| crystal | space group | case | functional | remark | result |
|---|---|---|---|---|---|
| ZrNi₅Pt₃ | Imm2 | - | N12 | - | density of states within about 0.4 eV of the Fermi level 1.264 states/eV per atom; spin polarisation near the Fermi level -23.01 %; largest spin moment on one atom 0.374 μB |
| Sr₅N₂S₂(0 1 0) | C2/m | film thickness 9.7 Å | HSE06 hybrid DFT | - | ionization potential 3.4 eV |
| MgI₂ (magnesium diiodide) | P3m1 | 2D form, 1 monolayer | GAM | doubtful: it includes the strain energy of another functional's geometry | energy of formation -0.9 eV per atom |
| MgZr₂ | C2/m | - | MGGAC | - | calculated band gap 0.0 eV |
| Ti₃ZnAl₂ | P4/mmm | - | r2SCAN meta-GGA | - | density of states within about 0.4 eV of the Fermi level 0.845 states/eV per atom |
| Pd₄In₃ | R3̄ | substitutional Zn on the In site, substituted fraction x = 1/12 | r2SCAN meta-GGA | - | density of states within about 0.4 eV of the Fermi level 0.364 states/eV per atom |
| In₂Al₄P₅Sb | Cm | neutral antisite P on the Al sublattice (site 4 of 4), 36 atoms per supercell | DD-r2SCANH | - | calculated widest gap near the Fermi level 0.774 eV; calculated gap between filled and empty levels 0.774 eV |
| Fe₂Pd₇(0 0 1) | Fmmm | film thickness 11.6 Å | HSEsol | doubtful: it includes the strain energy of another functional's geometry | surface energy 1.9 J/m² |
| ZrNb₃C₃ | R3m | - | DFT (PBEsol) | - | calculated band gap 0.0 eV |
| ZrNb3O6 | R-3 | Sc substituting for Zr, 1 in 4 | HSE06 hybrid DFT | - | calculated widest gap near the Fermi level 1.072 eV; calculated gap between filled and empty levels 0.776 eV; net spin moment of the cell 1 μB; largest spin moment on one atom 0.166 μB |
| DyAg2In | Fm-3m | - | rMS-RPBEl | - | calculated band gap 0.0 eV |
| Zn₃Sn₂O₇ | Cmc2₁ | neutral missing Sn atom, 48 atoms per supercell | DFT (PBEsol) | doubtful: the moment doesn't fit the electron count, so bands are partly filled on this k-mesh | net spin moment of the cell 3.779 μB; largest spin moment on one atom 0.440 μB |